Calculated properties

Task: estimate the HSE06-D3(BJ)//r2SCAN+rVV10 result for the reaction Ga(CH3)3(g) + H* → Ga(CH3)2* + CH4(g) (exchange with a surface group; the two bonds swap partners) at a surface Ge atom on hydrogen-terminated Ge(111) surface (1.25 nm² simulation cell) (remark: not checked against measurements).
Answer: energy of adsorption before reaction, with negative values for bound states -0.54 eV, reaction energy from separated reactants to separated products -1.26 eV, reaction energy to the adsorbed product state, referenced to the separated reactants, before desorption -1.43 eV and desorption energy E$_{des}$ (gaseous product) 0.17 eV